Computed values

## AlCu (P63/mmc)
DFT (PBEsol) results
DOS within ~0.4 eV of E_F: 0.229 states/eV per atom

## cupric telluride, Se on the Te site (Se_Te) in a sheet, 1 in 16
r²SCAN+D4 results
DOS within ~0.4 eV of E_F: 0.356 states/eV per atom

## LiBSTe (Pmm2, orthorhombic), neutral Li vacancy defect (Vac_Li), 32-atom cell
DFT (PBEsol) results
DOS within ~0.4 eV of E_F: 0.168 states/eV per atom

## orthorhombic TiNiSi
DFT (PBEsol) results
DOS within ~0.4 eV of E_F: 0.533 states/eV per atom

## KMo₂AgC₂ (P6̄m2, hexagonal), neutral C vacancy defect (Vac_C), 24-atom cell
revPBE results
DOS within ~0.4 eV of E_F: 0.677 states/eV per atom

## WGeSi (I4mm), neutral Si vacancy, 27-atom cell
vdW-DF2 results
DOS within ~0.4 eV of E_F: 0.368 states/eV per atom

## AuCu₂AsS₄ (P4̄2m, tetragonal), P on the As site (P_As), 1 in 4
DFT (PBEsol) results
remark: doubtful
DOS within ~0.4 eV of E_F: 0.386 states/eV per atom

## ordered TiSTe₀.₅Se₀.₅ (Pm, monoclinic)
DFT (r2SCAN) results
DOS within ~0.4 eV of E_F: 0.314 states/eV per atom

## GST-124 (R3̄m, rhombohedral), Bi on the Ge site (Bi_Ge), 1 in 4
rev-vdW-DF2 results
DOS within ~0.4 eV of E_F: 0.456 states/eV per atom

## PbGe (P3m1, trigonal), Sb on the Pb site (Sb_Pb) (site 1 of 3), 1 in 12
DFT (PBEsol) results
DOS within ~0.4 eV of E_F: 0.447 states/eV per atom

## RuPdSi₄ (R3̄m, rhombohedral)
DFT (r2SCAN) results
DOS within ~0.4 eV of E_F: 0.335 states/eV per atom

## Ag₆AlSn (Pmm2, orthorhombic), Cd on the Ag site (Cd_Ag) (site 4 of 4), 1 in 24
DFT (PBE) results
DOS within ~0.4 eV of E_F: 0.286 states/eV per atom

## Nb₂CAs MAX phase (P6₃/mmc, hexagonal), B on the C site (B_C), 12.5% B
WC results
DOS within ~0.4 eV of E_F: 0.339 states/eV per atom

## GeSSe (P3̄m1, trigonal)
DFT (LDA) results
DOS within ~0.4 eV of E_F: 0.227 states/eV per atom

## Cs₄Ba₅Na₃ (Amm2, orthorhombic)
DFT (LDA) results
DOS within ~0.4 eV of E_F: 1.257 states/eV per atom
energy relative to the composition-weighted average of CsBa₂ and CsNa₂ in their P63/mmc forms: 31.98 meV atom⁻¹

## WMoC (P2₁2₁2, orthorhombic)
DFT (PBE) results
DOS within ~0.4 eV of E_F: 0.520 states/eV per atom

## NbMoS₂Se₂ (P6̄m2, hexagonal), As on the Se site (As_Se), 1 in 8
r²SCAN+SOC results
DOS within ~0.4 eV of E_F: 0.397 states/eV per atom

## L10 iron platinum (P4/mmm, tetragonal), neutral antisite Fe on the Pt sublattice (Fe_Pt), 32-atom cell
DFT (PBEsol) results
DOS within ~0.4 eV of E_F: 0.834 states/eV per atom
spin polarization P close to the Fermi level: -36.62 %
net spin magnetic moment per cell: 53.85 μ_B
largest on-site spin moment: 2.867 μ_B

## iron disilicide (P4/mmm, tetragonal)
DFT (PBE) results
DOS within ~0.4 eV of E_F: 0.365 states/eV per atom

## MoMnCo₂P₂ (Pmn2₁, orthorhombic)
DFT (r2SCAN) results
DOS within ~0.4 eV of E_F: 0.492 states/eV per atom
spin polarization P close to the Fermi level: -2.04 %
largest on-site spin moment: 3.241 μ_B

## molybdenum mononitride (P6₃/mmc, hexagonal), neutral Mo vacancy defect (Vac_Mo) (site 2 of 2), 32-atom cell
DFT (LDA) results
remark: doubtful: the average over energy may be far from the value at the Fermi level itself, and can even change the other way
DOS within ~0.4 eV of E_F: 0.403 states/eV per atom

## ordered TiSi₀.₅Ge₀.₅ (P2/m, monoclinic), neutral antisite Ge on the Ti sublattice (Ge_Ti), under +1.5% of biaxial strain in the (001) plane (on the ordered crystal's own axes), 24-atom cell
DFT (PBE) results
DOS within ~0.4 eV of E_F: 0.612 states/eV per atom

## actinium dihydride (Fm3̄m, cubic), F on the H site (F_H), 1 in 32
r²SCAN+D3(BJ)-ATM results
DOS within ~0.4 eV of E_F: 0.276 states/eV per atom

## ordered Hf₀.₅Ti₀.₅C (R3̄m, rhombohedral), O on the C site (O_C), 1 in 14
AM05 results
DOS within ~0.4 eV of E_F: 0.173 states/eV per atom